{"compound": "hcp yttrium", "space_group": "P63/mmc, no. 194", "system": "under biaxial strain of +2.4% in the (0001) plane", "method": "PBE", "electronic DOS in a window of about ±0.2 eV centered on the Fermi energy [states/eV per atom]": 1.932, "mean Fermi speed [10⁵ m/s]": 2.726, "strain energy Es [meV atom⁻¹]": 9.303, "average in-plane normal stress (+ tensile, − compressive) [GPa]": 1.996}
{"compound": "PbCNi3", "space_group": "Pm-3m", "system": "on the lattice of MgCNi3", "method": "PBE", "maximum local spin moment [μB]": 0.000, "Poisson's ratio (Hill)": 0.384, "polycrystalline P-wave velocity [km s⁻¹]": 5.437, "transverse sound velocity vt of the polycrystalline aggregate [km s⁻¹]": 2.357, "Debye characteristic temperature from elastic data [K]": 355.0}
{"compound": "w-boron arsenide", "method": "PBE", "total (electronic + ionic) dielectric constant": 9.8}
{"compound": "Fe2CoPd", "space_group": "P4/mmm, no. 123", "system": "under biaxial strain of -4.5% in the (001) plane", "method": "vdW-DF-cx", "electronic DOS in a window of about ±0.2 eV centered on the Fermi energy [states/eV per atom]": 0.983, "mean Fermi speed [10⁵ m/s]": 3.019, "spin polarisation in the vicinity of the Fermi level [%]": -62.75, "maximum local spin moment [μB]": 2.717}
{"compound": "Zn3Mn4O6F6", "space_group": "I-43m, no. 217", "method": "r2SCAN", "magnetic moment [Bohr magnetons per atom]": 0.84}
{"compound": "ruthenium dioxide", "space_group": "I41/amd, no. 141", "method": "PBE", "electronic DOS in a window of about ±0.2 eV centered on the Fermi energy [states/eV per atom]": 0.685, "relative energy vs. the Pa-3 polymorph [meV atom⁻¹]": 138.6}
{"compound": "ordered Sn0.125Si0.875C", "space_group": "Cm, no. 8", "method": "mBJ", "remark": "doubtful", "me* [m₀]": 0.39}
{"compound": "SnBiSbTe4", "system": "two-dimensional crystal, +3% in-plane uniaxial strain perpendicular to the shortest lattice vector", "method": "PBE", "strain energy Es [meV atom⁻¹]": 4.577, "uniaxial stress (tension positive) [N/m]": 2.041}